[DD-RSH-CAM] cadmium telluride, Ag dopant on a Cd site (Ag_Cd): distance from the Ag atom to its nearest neighbour, Te (charge 0) = 2.77 Å, displacement of the Ag atom from the lattice site (charge 0) = 0.01 Å, distance from the Ag atom to its nearest neighbour, Te (charge -1) = 2.78 Å, displacement of the Ag atom from the lattice site (charge -1) = 0.01 Å